Calculated properties

compound	symmetry	case	functional	mean Si–neighbor distance (4 nearest neighbors) [Å]
SiGe	Pbcm	2 + 2 superlattice	GGA-PBEsol	2.373